Simulation summary

With r²SCAN, we obtain for Zr6PdSn2 (P-62m) a bare plasma frequency ωpl of 3.65 eV, a root mean square (RMS) electron velocity on the Fermi surface of 3.87 ×10⁵ m/s, a ρ0λ product of 14.6 ×10⁻¹⁶ Ω m², a min. plasma freq. of 2.09 eV, a maximum plasma frequency of 5.59 eV and an electrical resistivity times electron mean free path (ρ·λ) for transport along the best axis of 6.45 ×10⁻¹⁶ Ω m².
Calculations on SrZrNi₂As₂ (P6₃/mmc, No. 194) with r²SCAN yield a bare plasma frequency ωpl of 3.14 eV, a root mean square (RMS) electron velocity on the Fermi surface of 4.54 ×10⁵ m/s, a ρ0λ product of 23.8 ×10⁻¹⁶ Ω m², a min. plasma freq. of 0.91 eV, a maximum plasma frequency of 3.79 eV and an electrical resistivity times electron mean free path (ρ·λ) for transport along the best axis of 16.5 ×10⁻¹⁶ Ω m².
Calculations on MoNi₂Rh (Pmm2, No. 25) with r²SCAN yield a bare plasma frequency ωpl of 3.22 eV, a root mean square (RMS) electron velocity on the Fermi surface of 2.70 ×10⁵ m/s, a ρ0λ product of 13.9 ×10⁻¹⁶ Ω m², a min. plasma freq. of 2.94 eV, a maximum plasma frequency of 3.58 eV and an electrical resistivity times electron mean free path (ρ·λ) for transport along the best axis of 11.6 ×10⁻¹⁶ Ω m².
Calculations on Sr₂PdZnN (P2₁/m, No. 11) with r²SCAN yield a bare plasma frequency ωpl of 3.30 eV, a root mean square (RMS) electron velocity on the Fermi surface of 4.64 ×10⁵ m/s, a ρ0λ product of 25.4 ×10⁻¹⁶ Ω m², a min. plasma freq. of 1.63 eV, a maximum plasma frequency of 4.98 eV and an electrical resistivity times electron mean free path (ρ·λ) for transport along the best axis of 14.1 ×10⁻¹⁶ Ω m².